r²SCAN+rVV10 run on Cs3LaPu2Se6 (C2/m) finished: calculated direct band gap = 0.89 eV
DFT-HSE06 run on K2 O6 Pu1 Y1 (Fm-3m) finished: calculated direct band gap = 3.19 eV
r²SCAN+rVV10 run on C4H20N18O2 (P-1) finished: calculated direct band gap = 4.44 eV
DFT-HSE06 run on Br8 Cs2 Th1 (C2/m) finished: calculated direct band gap = 3.30 eV, calculated E_gap with SO coupling = 3.22 eV, calculated minimum direct band gap with spin-orbit coupling = 3.27 eV
DFT-r2SCAN run on Ag1 Li1 O4 Pu1 (Imma) finished: calculated direct band gap = 0.78 eV, calculated E_gap with SO coupling = 0.75 eV
DFT-HSE06 run on Li1 O1 Te1 Y1 (P4/nmm) finished: calculated direct band gap = 3.04 eV, calculated E_gap with SO coupling = 2.24 eV, calculated minimum direct band gap with spin-orbit coupling = 2.75 eV
DFT-HSE06 run on ordered Mg0.2Cd0.8Se (I-4) finished: calculated direct band gap = 1.94 eV, calculated E_gap with SO coupling = 1.80 eV, calculated minimum direct band gap with spin-orbit coupling = 1.80 eV
r²SCAN+rVV10 run on Ag2 Cs2 S4 Th1 (C2/m) finished: calculated direct band gap = 1.83 eV, calculated E_gap with SO coupling = 1.81 eV